Computed values

formula; symmetry; system; theory; remark; result
GaInLaCa(110) surface; F-43m, #216; thickness t = 5.3 Å; HSE06; -; density of states within about 0.2 eV of the Fermi level 0.777 states/eV per atom
NaTaO3; Cmcm; neutral Ta-on-Na antisite (4-fold site), 40-atom cell, from the pure elements; SCAN+rVV10; doubtful: it includes the strain energy of another functional's geometry; defect formation energy 4.84 eV
YbCu2Si2; I4/mmm; (100) surface, 3.9 Å film; r2SCAN+SOC; -; work function 4.02 eV
Mg2Cd2STe3; Cm, #8; -; r²SCAN; -; hole mass (harmonic mean over directions) 0.362 m_e